Simulation summary

At the DFT (r2SCAN) level, Sc6Ni2Al (Immm, no. 71) shows a states at the Fermi level per eV per atom of its element (Sc 3d) of 0.82, a states at the Fermi level per eV per atom of its element (Ni 3d) of 0.32 and a states at the Fermi level per eV per atom of its element (Al 3p) of 0.18.

According to DFT (r2SCAN), Mn2VGa (Fm-3m, no. 225) has a bulk modulus of 103 GPa.

At the DFT (r2SCAN) level, Sc2CuAl9 (P4/mmm, no. 123) shows a mean Bader basin volume (Sc) of 11.5 Å³, a mean Bader basin volume (Cu) of 16.9 Å³ and a mean Bader basin volume (Al) of 17.3 Å³.

At the r²SCAN+rVV10 level, C14H15FO3S (P-1, no. 2) shows an electron density of states mass of 12 m_e, an effective density of conduction states at 300 K of 1e+21 per cm³, a distance to the next conduction band of 0.06 eV, a hole mass of 12 m_e, a hole density of states mass of 10 m_e and an effective density of valence states at 300 K of 8.2e+20 per cm³.

According to DFT (r2SCAN), PbLa2S4 (I-42d, no. 122) has an energy above hull of 14 meV/atom, a cohesive energy of 5.19 eV/atom, a density of 5.95 g/cm³ and a formation energy with spin-orbit coupling of -1.936 eV/atom.

At the r²SCAN+rVV10 level, Sr4InS5 (I4, no. 79) shows a colour CIELAB (L*) of 53, a colour CIELAB (a*) of -3, a colour CIELAB (b*) of -2 and a colour CIELAB (C*) of 3.

According to DFT (r2SCAN), Y6Ni2In (Immm, no. 71) has a width of hyperbolic range of 0.00 eV and a mean interband ε2 from 800 to 2500 nm of 37.

At the DFT (r2SCAN) level, hexagonal Nb5Ge3 shows an interband ε2 (0.5 eV) of 78, an interband ε2 (0.75 eV) of 60, an interband ε2 (1 eV) of 40, an interband ε2 (1.25 eV) of 32, an interband ε2 (1.5 eV) of 30 and an interband ε2 (2 eV) of 26.